Calculations on Ba on Hf's site next to S on O's site in monoclinic HfO2 (P21/c) (charge +4, at a 3-fold site of O, C1 symmetry, local vibrational mode: the 3rd highest of 3, mainly a stretch of O-S) with RPBE at r2SCAN's lattice (remark: its lab check passed, but had no case like this; may lie within the host's longitudinal optical band) yield a ν_harm of 805 cm⁻¹.
Calculations on the band of the bend of OH bonded to two Al (the highest in wavenumber of 4 such; 4 modes per cell) at the reacting site after the step O-H* + MoF6 → O-MoF5* + HF on hydroxylated α-Al2O3(0001) (15.3 bridging OH/nm²) (1.4 nm² supercell) with r2SCAN+rVV10 (remark: such values missed their lab check in r2SCAN+rVV10; the product may have lower forms) yield an intensity-weighted mean harmonic frequency of 963 cm⁻¹ and a harmonic wavenumber after deuteration (H → D) of 739 cm⁻¹.
Calculations on the reaction Ru(C2H5)Cp(CO)2* → Ru(C2H4)Cp(CO)2* + H* on Ru(0001) precovered with 7.5 NH per nm² (1.59 nm² cell) with harmonic transition-state theory on RPBE//rev-vdW-DF2 (remark: the layer has a lower arrangement that the search missed; may be too fast, as any rise to the separated fragments isn't counted; the reactant is unbound in this method, so this means little) yield a log10 of the rate constant of the forward reaction in s⁻¹ at 200 °C of -2.6, a log10 of the rate constant of the forward reaction in s⁻¹ at 300 °C of -0.1 and a log10 of the rate constant of the forward reaction in s⁻¹ at 400 °C of 1.7.
Calculations on Re_6 on the (101) face of α-cristobalite SiO2, single silanol number 4.9 OH/nm² with r2SCAN+rVV10 (remark: this method missed its lab check; reactions weren't searched for, so a lower one may exist) yield an energy of the configuration with broken surface bonds relative to the lowest-energy intact one of -2.24 eV.
Calculations on the etch step (*GeH)(*Si)2Si(OH) + H2O(g) → (*GeH)(*Si)Si(OH)2 + *SiH (H2O breaking the Si-Si back bond) on Si0.5Ge0.5(100), with OH on each dimer's Si and H on its Ge, on alternate sides of the row (at a site where one Si atom starts bonded to O at 1.66, Si at 2.35, Si at 2.37, Ge at 2.47 Å, 1.22 nm² cell) with r2SCAN+rVV10 (remark: one random arrangement of the alloy) yield a ΔE_ZPE for the barrier measured from the adsorbed state of -0.04 eV, a ZPE correction to the transition-state energy (vs. separated reactants) of 0.05 eV, a zero-point vibrational energy correction to the adsorption energy before reaction of 0.09 eV and a difference in zero-point vibrational energy between the product and the separated reactants of 0.03 eV.
With r2SCAN+rVV10//rev-vdW-DF2, we obtain for the reaction Cu(P(CH3)3)(Cp)* + H* → Cu(P(CH3)3)* + CpH* on Cu(111) (remark: this method puts whole depositions too far uphill) a reaction energy with each species adsorbed separately of 0.29 eV.
Calculations on a C atom (in C4H10GaO3; bonded to 2 H, O and C) of the adsorbed product of the step O-GaEt2* + O3 → O-GaEt(CH2CH2-OOOH)* (earlier: GaEt3 binds at O-H and loses Et as C2H6) on hydroxylated β-Ga2O3(010), with 5.8 terminal OH and 5.8 bridging OH per nm² (coverage 0.73 per nm²) with PBEsol ΔSCF on r2SCAN+rVV10 geometries (remark: its lab check passed, but had no case like this; the product may have lower forms) yield a C 1s binding energy (referenced to the vacuum level of the adsorbate-free surface, calibrated to one measured line) of 291.38 eV.
Calculations on the In–Fe complex (InGa–FeGa) in wurtzite gallium nitride (μ_tot(q = +1) = 4 μB, μ_tot(q = 0) = 5 μB) with HSE06 yield an E(+1/0) - E_VBM of 0.04 eV and a donor ionization energy (+1/0) of 3.17 eV.
With DD-PBE0 on HSE06 geometries, we obtain for interstitial Ir in 4H-SiC (P63mc) (4H polytype, charge +2, spin 1/2, about Cs symmetry, nucleus: Si with 4 C at 1.86 to 1.88 Å, 4.03 Å from the atom with the most spin) (remark: this charge is never the stable one; sensitive to the k-mesh) an atomic spin population (Voronoi partitioning) of 0.038 electrons.
With PBEsol, we obtain for Pt/Ir(111) (single adatom, 3% biaxial tensile strain) (remark: not checked against measurements) a lowest hopping diffusion barrier of 0.331 eV.